rev-vdW-DF2 gives substitutional B on one Al site 2.8 Å below the Al-terminated RuAl(100) surface (remark: this method missed its lab check on pure metals) a formation energy of substitutional B at the Al site relative to BH3(g) − 3/2 H2(g) and Al(s) of 1.24 eV and an energy change on moving the impurity to this site from an equivalent site 5.8 Å below the surface of 0.25 eV.

DFT (r2SCAN) predicts that a Ga atom (bonded to 4 O at 1.83 to 1.89 Å) (the lower in coupling of 2 such) in amorphous mixed oxide of indium, gallium and zinc in the atomic proportions 3:1:2 (pristine, quenched model 5) (remark: such values missed their lab check; a learned potential made the glass) has a ⁷¹Ga quadrupole coupling constant (C_Q) of 15.2 MHz and an EFG asymmetry parameter η of 0.65.

harmonic transition-state theory on rev-vdW-DF2 gives the reaction CH2NC* + O* → CHNC* + OH* on the Co(0001) surface (remark: this method missed its lab check on barriers) a log10 of the forward rate coefficient in s⁻¹ per surface site at 200 °C, for unit coverages of the reactants of 0.8, a log10 of the forward rate coefficient in s⁻¹ per surface site at 300 °C, for unit coverages of the reactants of 2.9, a log10 of the forward rate coefficient in s⁻¹ per surface site at 400 °C, for unit coverages of the reactants of 4.3 and a log₁₀(k_−1/s⁻¹), reverse step, per site with θ = 1 for each reacting adsorbate, T = 300 °C of 5.2.

r2SCAN ΔSCF predicts that an O atom (neighbours Ga at 1.82 Å (which has 4 O), Zn at 1.89 Å (4 O), In at 2.10 Å (5 O); 2.66 Å from the defect) at interstitial H (charge -1; as H on metal; nearest metals Zn at 1.8 Å, In at 1.9 Å, Ga at 2.7 Å, In at 3.2 Å and Ga at 3.2 Å) in amorphous mixed oxide of indium, gallium and zinc in the atomic proportions 1:3:2 (remark: not checked against measurements; a learned potential made the glass; usually not the lowest form at this charge; without the cell's charged background, about 0.2 eV higher per unit of positive charge) has a ΔBE(O 1s) relative to the O mean in the defect-free film of -0.76 eV.